compound & symmetry & system & functional & remark & average electron effective mass [m_e] \\
\hline
C18H12N4 & P-1 & - & DFT-LDA & - & 1.55 \\
KNaPH & #156 & +3% uniaxial strain along [11-20] & r²SCAN & - & 0.31 \\
KNbN$_2$ & #227 & - & mBEEF & - & 0.36 \\
SnSi5 & R32 & - & r²SCAN & - & 0.27 \\
C$_2$H$_8$N$_4$O$_3$ & #14 & at 2 GPa & r²SCAN+D4 & doubtful & 2.18 \\
CsKGe$_2$As$_2$ & #156 & - & GGA-PBEsol & doubtful: the gap is so narrow that the bands may be inverted & 0.32 \\
C$_4$H$_9$NO$_3$ & #19 & - & rVV10 & doubtful & 7.51 \\
Pb$_3$Zn$_3$SeTe$_5$ & #8 & - & GGA-PBEsol & doubtful: the gap is so narrow that the bands may be inverted & 0.25 \\
MgTiO$_3$ (magnesium titanium trioxide) & #99 & - & GGA-PBEsol & doubtful & 0.94 \\
HfSn$_4$Se$_{10}$ & #164 & - & rev-vdW-DF2 & - & 0.39 \\
CaInAlF$_6$ & #149 & - & r²SCAN & - & 0.92 \\
SrNiF4 & Cmcm & - & SOGGA & doubtful & 1.53 \\
C14H10 & P21 & - & r²SCAN+rVV10 & doubtful & 3.06 \\
Sc$_2$Se$_2$Te & #71 & +1% biaxial strain in the (001) plane & DFT-LDA & doubtful & 0.39 \\
CaC$_2$ (calcium dicarbide) & #139 & +4.5% biaxial strain in the (001) plane & GGA-PBEsol & - & 0.45 \\
HgMoO4 & P2/c & - & r²SCAN & - & 0.92 \\